DFT results

amorphous InGaZnO4 of low density (5.24 g/cm³), O atom (bonded to 1 Ga and 2 Zn; 2.96 Å from the defect) at an O vacancy holding two H (charge +2; as one H on metal and a hydroxyl; the missing O was bonded to 2 Ga and 1 Zn; nearest metals Ga at 1.8 Å, Zn at 2.0 Å, Ga at 2.7 Å, Zn at 3.1 Å and Zn at 3.6 Å) by LAK on r2SCAN geometries (remark: such values missed their lab check; a learned potential made the glass; the sign means little, as η is near 1) -> quadrupole coupling C_Q of ¹⁷O -4.32 MHz